Simulation summary

| crystal | space group | theory | remark | result | expt. |
|---|---|---|---|---|---|
| HgHfF6 | Fm-3m | PBEsol | - | Poisson's ratio (Hill) 0.405 | - |
| ZrIr7 | Fm-3m | PBEsol | - | Poisson's ratio (Hill) 0.253; longitudinal sound velocity vl (polycrystalline) 5.455 km s⁻¹; transverse wave speed cT in a polycrystalline solid 3.138 km s⁻¹; ΘD (elastic) 424.5 K | - |
| Ba2GaSbO6 | Fm-3m | PBEsol | - | Poisson's ratio (Hill) 0.256; longitudinal sound velocity vl (polycrystalline) 6.151 km s⁻¹; transverse wave speed cT in a polycrystalline solid 3.525 km s⁻¹; ΘD (elastic) 496.1 K | - |
| Co5NiAl2 | I4/mmm | HSE06 | - | Poisson's ratio (Hill) 0.372; longitudinal sound velocity vl (polycrystalline) 5.452 km s⁻¹; transverse wave speed cT in a polycrystalline solid 2.458 km s⁻¹; ΘD (elastic) 362.1 K | - |
| Ba2AlNbO6 | Fm-3m | PBEsol | - | Poisson's ratio (Hill) 0.252; longitudinal sound velocity vl (polycrystalline) 6.932 km s⁻¹; transverse wave speed cT in a polycrystalline solid 3.994 km s⁻¹; ΘD (elastic) 567.7 K | - |
| Na2ScMnSe4 | P2/m | PBEsol | - | Poisson's ratio (Hill) 0.275; longitudinal sound velocity vl (polycrystalline) 4.250 km s⁻¹; transverse wave speed cT in a polycrystalline solid 2.368 km s⁻¹; ΘD (elastic) 282.1 K | - |
| ordered RbMg0.5Cd0.5F3 | Fm-3m | vdW-DF-C09 | - | Poisson's ratio (Hill) 0.281; longitudinal sound velocity vl (polycrystalline) 4.859 km s⁻¹; transverse wave speed cT in a polycrystalline solid 2.683 km s⁻¹; ΘD (elastic) 359.3 K | - |
| Mg6ZrTe8 | Fm-3m | PBEsol | - | Poisson's ratio (Hill) 0.243; longitudinal sound velocity vl (polycrystalline) 3.905 km s⁻¹; transverse wave speed cT in a polycrystalline solid 2.276 km s⁻¹; ΘD (elastic) 250.0 K | - |
| CaSiF6 | Fm-3m | PBEsol | - | Poisson's ratio (Hill) 0.318; longitudinal sound velocity vl (polycrystalline) 6.564 km s⁻¹; transverse wave speed cT in a polycrystalline solid 3.388 km s⁻¹; ΘD (elastic) 455.3 K | - |
| KLiO | P4/nmm | PBEsol | - | Poisson's ratio (Hill) 0.218; longitudinal sound velocity vl (polycrystalline) 5.140 km s⁻¹; transverse wave speed cT in a polycrystalline solid 3.086 km s⁻¹; ΘD (elastic) 432.7 K | - |
| Cs3NaTe | Pm-3m | PBEsol | - | Poisson's ratio (Hill) 0.293 | - |
| Ti3SnC | Pm-3m | SG4 | - | Poisson's ratio (Hill) 0.375; longitudinal sound velocity vl (polycrystalline) 5.985 km s⁻¹; transverse wave speed cT in a polycrystalline solid 2.678 km s⁻¹; ΘD (elastic) 366.4 K | - |
| TiRuIrGa | F-43m | PBEsol | - | Poisson's ratio (Hill) 0.284; longitudinal sound velocity vl (polycrystalline) 5.835 km s⁻¹; transverse wave speed cT in a polycrystalline solid 3.205 km s⁻¹; ΘD (elastic) 443.4 K | - |
| Na3Eu2BiS6 | C2/m | r2SCAN | - | Poisson's ratio (Hill) 0.243; longitudinal sound velocity vl (polycrystalline) 4.154 km s⁻¹; transverse wave speed cT in a polycrystalline solid 2.421 km s⁻¹; ΘD (elastic) 277.8 K | - |
| YTiAl4 | F-43m | HISS | - | Poisson's ratio (Hill) 0.204; longitudinal sound velocity vl (polycrystalline) 7.358 km s⁻¹; transverse wave speed cT in a polycrystalline solid 4.486 km s⁻¹; ΘD (elastic) 563.9 K | - |
| Co4Pd3Pt | I4/mmm | PBEsol | - | Poisson's ratio (Hill) 0.293; longitudinal sound velocity vl (polycrystalline) 5.454 km s⁻¹; transverse wave speed cT in a polycrystalline solid 2.952 km s⁻¹; ΘD (elastic) 419.8 K | - |
| PdCu4Bi | F-43m | PBEsol | - | Poisson's ratio (Hill) 0.397; longitudinal sound velocity vl (polycrystalline) 3.985 km s⁻¹; transverse wave speed cT in a polycrystalline solid 1.645 km s⁻¹; ΘD (elastic) 228.8 K | - |
| ScPdNi4 | F-43m | PBEsol | - | Poisson's ratio (Hill) 0.296; longitudinal sound velocity vl (polycrystalline) 5.978 km s⁻¹; transverse wave speed cT in a polycrystalline solid 3.219 km s⁻¹; ΘD (elastic) 462.2 K | - |
| ZnAu2Al | Cm | PBEsol | - | Poisson's ratio (Hill) 0.390; longitudinal sound velocity vl (polycrystalline) 3.675 km s⁻¹; transverse wave speed cT in a polycrystalline solid 1.560 km s⁻¹; ΘD (elastic) 209.2 K | - |
| TaRh | P21/m | PBEsol | - | Poisson's ratio (Hill) 0.344; longitudinal sound velocity vl (polycrystalline) 4.921 km s⁻¹; transverse wave speed cT in a polycrystalline solid 2.397 km s⁻¹; ΘD (elastic) 321.3 K | - |
| Heusler VFe2Al | - | PBEsol | - | Poisson's ratio (Hill) 0.243; longitudinal sound velocity vl (polycrystalline) 7.898 km s⁻¹; transverse wave speed cT in a polycrystalline solid 4.601 km s⁻¹; ΘD (elastic) 679.3 K | - |
| TiPtSi | F-43m | r2SCAN | - | Poisson's ratio (Hill) 0.312; longitudinal sound velocity vl (polycrystalline) 5.651 km s⁻¹; transverse wave speed cT in a polycrystalline solid 2.956 km s⁻¹; ΘD (elastic) 383.9 K | - |
| BaSiF6 | Fm-3m | PBEsol | - | Poisson's ratio (Hill) 0.342 | - |
| BaSrZnGe | Amm2 | PBEsol | - | Poisson's ratio (Hill) 0.261; longitudinal sound velocity vl (polycrystalline) 3.229 km s⁻¹; transverse wave speed cT in a polycrystalline solid 1.835 km s⁻¹; ΘD (elastic) 193.4 K | - |
| CdO | Pm-3n | PBEsol | - | Poisson's ratio (Hill) 0.424; longitudinal sound velocity vl (polycrystalline) 4.400 km s⁻¹; transverse wave speed cT in a polycrystalline solid 1.599 km s⁻¹; ΘD (elastic) 199.0 K | CdO (Fm-3m): Debye temperature = 450 K |
| Y3GaO | Pm-3m | HSE06 | - | Poisson's ratio (Hill) 0.260; longitudinal sound velocity vl (polycrystalline) 5.263 km s⁻¹; transverse wave speed cT in a polycrystalline solid 2.999 km s⁻¹; ΘD (elastic) 362.2 K | - |
| MgInGa4S8 | F-43m | PBEsol | - | Poisson's ratio (Hill) 0.399 | - |
| WRh | Pmma | PBEsol | - | Poisson's ratio (Hill) 0.282; longitudinal sound velocity vl (polycrystalline) 5.709 km s⁻¹; transverse wave speed cT in a polycrystalline solid 3.144 km s⁻¹; ΘD (elastic) 428.5 K | - |
| Ba2TiMnO6 | Fm-3m | PBEsol | not the ground state | Poisson's ratio (Hill) 0.234; longitudinal sound velocity vl (polycrystalline) 7.170 km s⁻¹; transverse wave speed cT in a polycrystalline solid 4.223 km s⁻¹; ΘD (elastic) 608.5 K | - |
| CuTeF6 | Fm-3m | PBEsol | - | Poisson's ratio (Hill) 0.363; longitudinal sound velocity vl (polycrystalline) 5.316 km s⁻¹; transverse wave speed cT in a polycrystalline solid 2.466 km s⁻¹; ΘD (elastic) 323.0 K | - |
| Mg2Sc6N | Fm-3m | r2SCAN | - | Poisson's ratio (Hill) 0.211; longitudinal sound velocity vl (polycrystalline) 6.660 km s⁻¹; transverse wave speed cT in a polycrystalline solid 4.030 km s⁻¹; ΘD (elastic) 478.9 K | - |
| Sr3InO | Pm-3m | AM05 | - | Poisson's ratio (Hill) 0.322 | - |